ordered Hf<sub>0.5</sub>Zr<sub>0.5</sub>O<sub>2</sub> (space group Pc), Al-F pair (Al<sub>Zr</sub>–F<sub>O</sub>), polar orthorhombic phase, Hf and Zr in alternate (001) planes, charge +1, spin 1/2, on the O site with 2 Hf and 1 Zr at a mean 2.11 Å, about C1 symmetry, nucleus: Zr with 7 O at 2.08 to 2.26 Å, 3.6 Å from the atom with the most spin
functional: DD-PBE0 on HSE06 geometries
remark: a lower, rearranged state exists; the isotropic part lacks core polarization
Zr-91 spin-dipolar hyperfine constant A<sub>dip</sub> (A∥ = A<sub>iso</sub> + 2A_dip): -0.32 MHz

monoclinic ZrO<sub>2</sub>, Al-vacancy pair (Al<sub>Zr</sub>–V<sub>O</sub>), charge +2, spin 1/2, on the O site with 3 Zr at a mean 2.09 Å, about C1 symmetry, nucleus: Zr with 7 O at 2.04 to 2.30 Å, 4.35 Å from the atom with the most spin
functional: HSE06 hybrid DFT
remark: the isotropic part lacks core polarization
Zr-91 spin-dipolar hyperfine constant A<sub>dip</sub> (A∥ = A<sub>iso</sub> + 2A_dip): -1.66 MHz